DFT results

## BaSrTi2O6 (P4mm), +2% biaxial strain in the (110) plane
rigid-ion Morse (force field) results
remark: doubtful
energy relative to the unstrained cell: 10.37 meV/atom
mean in-plane stress, positive in tension: 6.467 GPa

## HfSSe (P$\bar{3}$m1), P$\bar{3}$m1 site ordering, fraction of unlike pairs = 12%
r2SCAN meta-GGA results
calculated band gap: 0.7 eV

## SiGe (P$\bar{3}$m1)
GFN1-xTB (tight binding) results
shear modulus (Hill average): 38.50 GPa
Young's modulus (Hill average): 99.21 GPa
elastic constant C11: 137.9 GPa
elastic constant C12: 55.10 GPa
elastic constant C13: 40.88 GPa
elastic constant C33: 153.7 GPa

## plumbous oxide, 2D form, +3% equibiaxial in-plane strain
PBE0 results
ionization energy: 5.4 eV